Simulation summary

At the BEEF-vdW level, V_Cd^{0} (site 2 of 8) in trigonal ordered CdSe0.625Te0.375 in P3m1 (48-atom simulation cell) (remark: doubtful: the moment doesn't fit the electron count, so bands are partly filled on this k-mesh) shows a M_tot per cell of 0.560 μB and a highest spin moment of any atom of 0.064 μB.

According to r2SCAN, the (100) surface of β-RbCrCl3 in C2/m (6.0 Å film) (remark: not the ground state) has a surface energy σ of 0.14 J/m².

According to PBEsol, Pd4Au in Immm has a Debye temperature Θ_D from the average sound velocity of 253.0 K.

At the SCAN+rVV10 level, hexagonal LaNbSi3 in P63/mmc shows a density of electronic states g(E) within roughly 0.4 eV on either side of the Fermi level of 0.402 states/eV per atom.

At the r²SCAN+rVV10 level, monoclinic Ta2CrS6 in C2/m shows a density of electronic states g(E) within roughly 0.4 eV on either side of the Fermi level of 0.261 states/eV per atom, a spin polarization near E_F of -36.58 % and a highest spin moment of any atom of 2.647 μB.

At the r²SCAN+D3(BJ) level, a (010)-oriented surface of orthorhombic La2Cu2O5 in Pbam (10.4-Å-thick slab) shows a workfunction of 4.06 eV.

At the SevenNet-0 (machine-learned potential) level, LiBaBi in P63/mmc shows a lowest zone-center optical phonon frequency (negative if imaginary) of 42.10 cm^-1.

At the N12 level, orthorhombic CdHg3S2TeSe in Imm2 shows an atomic volume of 28.8 Å³ per atom.

According to r2SCAN, a (100)-oriented surface of monoclinic In2Ga2S5Se in C2 (4.6-Å-thick slab) has a valence band maximum below the vacuum level of 6.25 eV.

At the HSE06 level, the (100) surface of Fe3N2 in Pnma (8.5 Å film) (remark: doubtful) shows a workfunction of 3.47 eV.

At the r2SCAN level, WMoGe2Si2 in P4/mmm shows a density of electronic states g(E) within roughly 0.2 eV on either side of the Fermi level of 0.099 states/eV per atom.

At the r²SCAN+D4 level, a neutral As vacancy (site 3 of 3) in B6PAs3Sb2 in P3m1 (48-atom cell) shows a calculated HOMO-LUMO gap of 0.000 eV.

According to LDA, a two-dimensional structure of hexagonal Ni2SnTe2 in P63/mmc (2-layer) has a density of electronic states g(E) within roughly 0.2 eV on either side of the Fermi level of 0.625 states/eV per atom.

According to PET-OMat-S (machine-learned potential), tetragonal Pt3Al in P4/mbm has an atomic volume of 15.1 Å³ per atom.

At the HSE06 level, a (010)-oriented surface of orthorhombic Ru2PtAl3 in Cmmm (12.6-Å-thick slab) (remark: doubtful: it includes the strain energy of another functional's geometry) shows a surface energy σ of 2.64 J/m².

According to TASK, a neutral Y-on-Au antisite (site 2 of 2) in YRhAu2 in I-4m2 (32-atom cell) has a density of electronic states g(E) within roughly 0.4 eV on either side of the Fermi level of 0.347 states/eV per atom.